| Crystal | Space group | System | Theory | Remark | Result |
|---|---|---|---|---|---|
| BaV3O8 | P-1 | (102) surface, ending in half a plane of O over O, from the bulk band edges | r²SCAN+U | - | electron affinity 5.5 eV |
| Ba2MgGe2O7 | P-421m | (100) surface, ending in O over Ba, from the bulk band edges | DFT (r2SCAN) | - | ionization energy 7.0 eV |
| Cd1 Mg1 O2 | Cm | Li_Mg center, on the 2a site, fractional coordinates 0, 0, 0 | r²SCAN with HSE06 band edges | - | unpaired electrons (charge +1) 0.00; unpaired electrons (charge 0) 1; unpaired electrons (charge -1) 0.00 |
| Ca9 Cd1 O10 | C2/m | Oᵢ center | r²SCAN with HSE06 band edges | - | zero phonon line (hole capture at charge -2) 3.11 eV; relaxation energy (hole capture at charge -2) 1.36 eV; emission peak if radiative (hole capture at charge -2) 1.75 eV; emission width at 300 K (hole capture at charge -2) 0.68 eV |
| O9 Te4 | R3̄ | C_O center, 18f position, fractional coordinates 0.03, 0.77, 0.55, with the compound's decomposition products as reservoirs | r²SCAN+rVV10 with HSE06 band edges | further charges may be stable | formation energy with Fermi level in mid gap 5.74 eV |
| Ta3 W1 | Immm | V_W⁰ center, W-rich regime | DFT (r2SCAN) | - | defect formation energy 3.3 eV |
| Dy2O3 | Ia-3 | Ge on Dy's site, site 8a at 0 0 0 | hybrid DFT (HSE06) | 4f levels left out | transition level above valence band (+1/-1) 3.48 eV; transition level below conduction band (+1/-1) 2.00 eV |
| Mg2GaVN4 | Pmn21 | (100) surface, ending in half a plane of Mg2N2 over GaVN2, Mg2N2 and GaVN2 | DFT (r2SCAN) | - | surface energy 2.2 J/m2 |
| Ag2 Cd1 Ge1 Se1 Te3 | Cm | Pr_Cd center | hybrid DFT (HSE06) | 4f levels left out | transition level above valence band (+1/0) 0.63 eV; transition level below conduction band (+1/0) 0.01 eV |
| Cu1 In1 S5 Zn3 | P1 | N_S center, 1a site at x = 0.37, y = 0.41, z = 0.8, growth conditions giving the lowest defect formation energy | r²SCAN with HSE06 band edges | further charges may be stable | formation energy with Fermi level in mid gap 1.94 eV |
| S1 Se4 Zn5 | R3m | F_Se center, on the 3a site, fractional coordinates 0, 0, 0.15 | r²SCAN with HSE06 band edges | - | transition level above valence band (+1/-1) 1.90 eV; transition level below conduction band (+1/-1) 0.56 eV |
| GaAl2As3 | Cc | (33-1) surface, ending in GaAl2As3 over GaAl2As3, from the bulk band edges | DFT (r2SCAN) | - | electron affinity 3.7 eV |
| (100)-oriented Ag7 P1 S6 surface | P2₁3 | top layer AgS (out of Ag₂S), then Ag (out of Ag₂S), Ag, Ag, 4 S, Ag, S, Ag, Ag, 2 P, Ag, Ag, S, Ag, 4 S, Ag, Ag, Ag₂S and Ag₂S | DFT (r2SCAN) | - | filled surface states above valence top 0.17 eV; tensile surface stress averaged over directions -0.2 N/m |
| Br1 H2 Sc1 | R3̄m | - | r²SCAN+rVV10 | - | volume 13 Å³/atom |
| CuSiO3 | Pmma | neutral Cu vacancy, Cu-rich | r²SCAN+rVV10 | - | unrelaxed formation energy 4.50 eV; change of net moment 1 μB |
| GeF₂ (germanium difluoride) | Pnma | - | r²SCAN+rVV10 | - | calculated least direct gap 4.72 eV |
| Ba2AgAu4Sb3 | P-4m2 | (112) surface, ending in AuSb over Ba2AgAu2Sb | r²SCAN+rVV10 | - | outer atoms move out from slab middle (Sb) 0.28 Å; outer atoms move out from slab middle (Au) -0.51 Å |
| (100)-oriented NaH₂AsO₄·H₂O surface | P2₁/m | top layer a half-occupied layer of Na, then 2 O, from the bulk band edges | hybrid DFT (HSE06) | - | ionization energy 7.6 eV |
| La2SiO5 | P21/c | (10-1) surface, ending in O over O and La, from the bulk band edges | hybrid DFT (HSE06) | - | ionization energy 7.2 eV |
| (001)-oriented C1 Fe2 La2 Si2 surface | C2/m | top layer La, then Si | DFT (r2SCAN) | - | outer atoms move out from slab middle (La) -0.05 Å |
| Ag1 As1 Mg1 O4 | I4̄ | N_O center | r²SCAN with HSE06 band edges | further charges may be stable | unpaired electrons (charge 0) 1; unpaired electrons (charge -1) 0.00 |
| alpha-Al2O3 | R-3c | Mg on Al's site next to N on O's site | PBE0 | Mg_Al–N_O(+4) can rearrange into a lower defect; Mg_Al–N_O(+4) may not be converged | transition level above valence band (+4/+3) 0.48 eV |
| (101̄1)-oriented D019 Mg₃Sn surface | - | top layer MgSn, then 2 Mg | DFT (r2SCAN) | - | tensile surface stress averaged over directions 0.8 N/m |
| β-silicon nitride | - | Ga_Si center | hybrid DFT (HSE06) | further charges may be stable | emission width at 300 K (electron capture at charge 0) 0.67 eV |